Computed values

bare W(110), surface W atom (bonded to 10 W, and to C of the adsorbate; level with the adsorbate-free surface's top heavy atom; one of 2 alike) beside intact adsorbed PhSH, coverage 0.88 per nm² by PBEsol ΔSCF on r2SCAN+rVV10 geometries (remark: its lab check passed, but had no case like this; at best metastable, as a reacted form is lower) -> core-level W 4f7/2 binding energy (from the Fermi level, calibrated to one measured line) 31.21 eV, core-level W 4f7/2 binding-energy shift (relative to the substrate's own line) -0.18 eV